DFT results

Ba$_{2}$Rh$_{3}$AgBi$_{4}$ in P$\bar{4}$m2; r2SCAN+rVV10; states at the Fermi level: 0.63 per eV per atom
La2MgCoZn in P4/mmm; DFT-r2SCAN; interband ε2 (3 eV): 11; interband ε2 (5 eV): 5.4
Nb$_{5}$Rh in Cmmm; DFT-r2SCAN (remark: metallic, and in good metals electrons carry most of the heat); bulk over shear modulus: 3.19; longitudinal sound speed: 5.51 km/s; transverse sound speed: 2.59 km/s; mean sound speed: 2.92 km/s; Debye temperature: 337 K; minimum lattice thermal conductivity: 0.89 W/(m K)
Pd$_{9}$Cu$_{2}$In in P4/mmm; DFT-r2SCAN; resistivity times mean free path along worst axis: 13.9 ×10⁻¹⁶ Ω m²
FePt5Bi in P4/mmm; DFT-r2SCAN; shear modulus: 52.6 GPa; Young's modulus: 143 GPa; Poisson ratio: 0.36; density: 16.9 g/cm³; hydrostatic bulk modulus: 172 GPa; universal anisotropy index: 0.66
TiCrB$_{4}$ in P6/mmm; r2SCAN with spin–orbit coupling; spin magnetisation: 0.47 T
SrMg$_{3}$Cu$_{2}$ in P6/mmm; DFT-r2SCAN; calculated band gap: 0.00 eV
YAu$_{2}$Al$_{4}$ in Pnma; DFT-r2SCAN; volume: 18.2 Å³ per atom
ZrAg2Zn in P4mm; DFT-r2SCAN; quadrupole coupling size (Zn): 0.747 MHz; highest NQR line (Zn): 0.224 MHz
NbRh$_{6}$Ir$_{2}$ in C2/m; DFT-r2SCAN; permittivity at 633 nm (ε1): -21; permittivity at 633 nm (ε2): 37
NbVPd14 in P4/mmm; DFT-r2SCAN; volume: 14.9 Å³ per atom
OsOBr2 in Immm; r2SCAN+rVV10; mean Bader basin volume (Os): 14.4 Å³; mean Bader basin volume (O): 12.4 Å³; mean Bader basin volume (Br): 28.1 Å³